DFT results

Q: What does r2SCAN+rVV10 give for Pt2NaCs3Te6 (space group C2/m, #12)?
A: The density is 6.45 g/cm3, the energy relative to competing phases is 160 meV/atom and the cohesive energy E_c is 3.26 eV per atom.

Task: estimate the DFT-HSE06 result for tetragonal bismuth oxyiodide.
Answer: calculated bandgap energy 2.3 eV
Experimentally, it has a band gap of 1.73 eV.

Q: What does PBE0 give for Y11ThTa3TcO28 (space group P2)?
A: The density is 6.55 g/cm3 and the energy relative to competing phases is 4 meV/atom.

Q: What does r2SCAN+rVV10 give for Bi3Ag (space group Imm2, #44)?
A: The enthalpy of formation is 0.2 eV per atom.

Task: estimate the DFT-r2SCAN result for La8Sc7HfO24 (space group P-1).
Answer: net magnetization 0.0 Bohr magnetons per atom

Q: What does DFT-r2SCAN give for a neutral O-site vacancy (V_O) in Ir6Ba3RbO19 (space group R3, #146) (O-rich)?
A: The energy of formation is 0.3 eV.

Q: What does r2SCAN+U give for VAlLaSrO6 (space group I-4m2, #119)?
A: The net magnetization is 0.0 Bohr magnetons per atom.

Q: What does DFT-r2SCAN give for Mo26Sb (space group Im-3m, #229)?
A: The density is 10.20 g/cm3, the energy relative to competing phases is 22 meV/atom, the cohesive energy E_c is 5.49 eV per atom and the density of states at the Fermi level is 0.54 per eV per atom.

Task: estimate the DFT-r2SCAN result for Pd4Pt4Ga (space group I4/mmm).
Answer: bulk modulus B_0 218 GPa

Task: estimate the r2SCAN+rVV10 result for GeAs2O7 (space group C2, #5).
Answer: enthalpy of formation -1.4 eV per atom

Task: estimate the r2SCAN+rVV10 result for SnGa2ZnLi4O8 (space group P43212, #96).
Answer: net magnetization 0.0 Bohr magnetons per atom

Task: estimate the DFT-r2SCAN result for a (010) slab of PdY2Se (space group Cmcm, #63).
Answer: work function 3.0 eV